Calculated properties

Task: estimate the HSE06 hybrid DFT result for Sn substituting for In, with H added, near the a-Al2O3/a-In3GaZn2O8 interface (2.4 Å into the amorphous In3GaZn2O8 from interface 1) (remark: one site in one model; not checked against measurements).
Answer: binding energy relative to interstitial H 5.3 Å into amorphous In3GaZn2O8, bound positive, Fermi level at the amorphous In3GaZn2O8 valence band edge -0.55 eV, EB, positive when bound, relative to interstitial H 5.3 Å deep in amorphous In3GaZn2O8, EF at the centre of the amorphous In3GaZn2O8 gap -0.55 eV and energy to release H to an interstitial site 5.3 Å into amorphous In3GaZn2O8, Fermi level at the CBM of amorphous In3GaZn2O8 -0.55 eV